We ran MS-B86bl on monoclinic Mg2ZnCdS4 [Cm, No. 8] and found that its electron effective mass m* is 0.24 mₑ.

When a neutral As vacancy (site 2 of 4) in In2Al3PAs4 [Imm2] (30-atom cell) is calculated with DFT (PBEsol), the theoretical width of the largest electronic gap close to EF is 0.648 eV and the theoretical gap between the highest occupied and lowest unoccupied levels is 0.000 eV.

When a (1 0 0)-oriented tetragonal LaScRhSi2 surface [I-4m2, No. 119] (d_slab = 4.2 Å) is calculated with hybrid DFT (HSE06) (remark: doubtful: it includes the strain energy of another functional's geometry), the surface energy σ is 1.36 J/m2.

When the (100) surface of CaO2 [Pna21] (14.0 Å film) is calculated with hybrid DFT (HSE06), the mean NN distance is 1.757 Å, the distance between the top and bottom atomic planes of the slab is 12.32 Å and the minimum atomic pair distance r_min is 1.452 Å.

When tetragonal Ti3PdNi2 [P4/mmm, No. 123] is calculated with EAM (force field) (remark: doubtful: it relaxed to a cell whose proportions differ from the given one's by over 8%), the average volume per atom is 15.0 Å³/atom.

We ran vdW-DF on Li substituting for Sn in 4H-SnS2 [P63mc] (1 in 8) and found that its substitution energy E_sub is 1.73 eV.

When tetragonal Pt8Al21 [I4_1/a, No. 88] is calculated with MN12-SX, the density of states within about 0.4 eV of the Fermi energy is 0.165 states/eV per atom.

We ran SOGGA on the neutral point defect H_i in tetragonal La2ScZn [P4mm, No. 99] (32-atom supercell) and found that its density of states within about 0.4 eV of the Fermi energy is 1.236 states/eV per atom.

We ran LDA+U on the point defect Fe_Ag in trigonal silver aluminium sulfide (AgAlS2) [P3m1, No. 156] (site fraction 1/9) and found that its net spin magnetization integrated over the cell is 3 Bohr magnetons and its largest on-site spin moment is 2.980 Bohr magnetons.

When the point defect Cd_Al (next to 7 Al and 5 W) in monoclinic W2MoAl8 [C2/m, No. 12] (site fraction 1/24) is calculated with DFT (PBEsol), the substitution energy E_sub is 1.74 eV.

We ran rVV10 on monoclinic Hf3VS2Se6 [Cm, No. 8] and found that its formation energy per atom is -1.18 eV/atom.

When a (1 0 0)-oriented tetragonal Tl2ZnSiTe4 surface [I-42m, No. 121] (d_slab = 4.2 Å) is calculated with DFT (PBEsol), the EA is 4.36 eV.

When cubic MnRuCoGa [F-43m, No. 216] is calculated with PET-OMat-S (machine-learned potential), the min. optical phonon freq. at Γ (imag. as negative) is 206.8 cm-1.

When a (1 0 0)-oriented CrB-type manganese monoboride surface (d_slab = 8.7 Å) is calculated with DFT (r2SCAN), the E_vac − EF is 4.06 eV.

When a thin film exposing the (0001) face of Pd3Cu (approximately 9 Å thick, with Mn on the outermost Cu sites) is calculated with DFT (PBEsol), the spin polarization around the Fermi energy is -3.85 % and the largest on-site spin moment is 4.110 Bohr magnetons.

We ran DFT (r2SCAN) on a bismuth atom occupying an iridium lattice site in post-perovskite calcium iridate (1 in 6) and found that its unit-cell parameter a is 3.193 Å, its b lattice parameter is 9.915 Å, its lattice constant c is 7.363 Å, its mean dopant–neighbour distance over the 6 closest atoms is 2.147 Å and its ΔV/V (per-atom volumes) is 3.517 %.

We ran DFT (r2SCAN) on hexagonal Zr5Pb3S [P6_3/mcm, No. 193] and found that its unit-cell parameter a is 8.650 Å and its lattice constant c is 6.059 Å.

We ran DFT (r2SCAN) on rhombohedral Sc3IrO [R-3c, No. 167] and found that its density of states within about 0.2 eV of the Fermi energy is 0.948 states/eV per atom.

We ran DFT (r2SCAN) on the point defect Ag_Cu in tetragonal SrCu4As2 [P4_2/mnm, No. 136] (site fraction 1/16) and found that its substitution energy E_sub is 0.13 eV.

When a (1 0 0)-oriented tetragonal Sr2SnSb2 surface [P4/mbm, No. 127] (d_slab = 12.3 Å) is calculated with DFT (r2SCAN) (remark: doubtful), the density of states within about 0.2 eV of the Fermi energy is 0.216 states/eV per atom.

When the (110) surface of TaZn8 [I4/mmm] (11.6 Å film) is calculated with HISS, the E_vac − EF is 4.25 eV.

We ran MACE-MPA-0 (machine-learned potential) on Mo3WCr2Pd2N2 [Fmmm] and found that its Voigt–Reuss–Hill shear modulus is 87.25 GPa, its aggregate Young's modulus Y (VRH) is 234.9 GPa, its frequency of the highest optical mode at Γ in the computed cell is 675.6 cm-1, its ΔH_mix relative to Mo2CrPdN (P4/mmm) and W2CrPdN (P4/mmm) is 1.696 meV atom⁻¹, its VRH Poisson's ratio is 0.346 and its aggregate compressional wave velocity VP is 6.006 km/s.

We ran MVS on the point defect Cd_Zn (site 2 of 5) in tetragonal Ag3CuZn12 [P4/mmm, No. 123] (8.33% Cd doping) and found that its density of states within about 0.4 eV of the Fermi energy is 0.243 states/eV per atom.

When tetragonal Au5Zn4Al [P4/mmm, No. 123] is calculated with PET-MAD-S 1.6 (machine-learned potential) (remark: doubtful: it relaxed to a cell whose proportions differ from the given one's by over 8%), the second-order elastic constant C44 is 36.53 GPa and the VRH Poisson's ratio is 0.436.